First-principles data

Formula	Case	Method	Remark	Electronic energy change of the reaction, ΔE [eV]	Free energy of reaction, ΔGr, at 200 °C and a partial pressure of 1 bar for each gas [eV]	Free energy of reaction, ΔGr, at 300 °C and a partial pressure of 1 bar for each gas [eV]	Free energy of reaction, ΔGr, at 400 °C and a partial pressure of 1 bar for each gas [eV]
the reaction Ni(Me-amd)2(g) → Ni(s) + 2 CH3CHNCH3(g) + 2 HCN(g) + H2(g)	Me-amd: N,N'-dimethylacetamidinate	RPBE//rev-vdW-DF2	this method missed its lab check, putting depositions too far uphill	1.92	-1.40	-2.00	-2.59
the reaction WOF4(g) + 2 NH3(g) → W(s) + N2(g) + H2O(g) + 4 HF(g)	-	optB88-vdW//rev-vdW-DF2	this method missed its lab check, putting depositions too far uphill	4.06	1.94	1.53	1.13
reaction Mo(PhEt)2(g) + 8 HCOOH(g) → Mo(s) + PhEt(g) + 16 CO(g) + 13 H2(g)	PhEt: ethylbenzene	RPBE//rev-vdW-DF2	this method missed its lab check, putting depositions too far uphill	16.09	-1.47	-4.42	-7.38
reaction Ti(N(CH3)2)2Cl2(g) + 2 Al(CH3)3(g) + 3/2 H2(g) → TiAl(s) + Al(CH3)Cl2(g) + 2 CH3NCH2(g) + 5 CH4(g)	-	RPBE//rev-vdW-DF2	this method missed its lab check, putting depositions too far uphill	-0.84	-2.56	-2.93	-3.29
reaction ScCl3(g) + 7 SiHCl3(g) → ScSi(s) + 6 SiCl4(g) + 7/2 H2(g)	-	r²SCAN+rVV10//rev-vdW-DF2	this method missed its lab check, putting depositions too far uphill	0.38	0.30	0.30	0.31
reaction Zr(CH3O)(MeCp)2(CH3)(g) + 4 SiH3Cl(g) → ZrSi2(s) + MeCpH(g) + cyclo[C(CH2)CHCHCHCH](g) + 2 SiCl2(g) + 1/2 C2H4(g) + HCHO(g) + 7 H2(g)	MeCpH: 1-methylcyclopentadiene	rev-vdW-DF2	this method missed its lab check, putting depositions too far uphill	6.83	1.55	0.59	-0.36
the reaction Pt(acac)2(g) + 6 HCOOH(g) → Pt(s) + 16 CO(g) + 13 H2(g)	acac: acetylacetonate	RPBE//rev-vdW-DF2	this method missed its lab check, putting depositions too far uphill	16.92	-1.29	-4.35	-7.43
the reaction Co(EtCp)2(g) + 2 SiH3N(CH3)2(g) → CoSi2(s) + 2 cyclo[C(CCH2)CHCHCHCH](g) + 2 CH3NCH2(g) + 7 H2(g)	-	RPBE//rev-vdW-DF2	this method missed its lab check, putting depositions too far uphill	6.24	0.02	-1.01	-2.07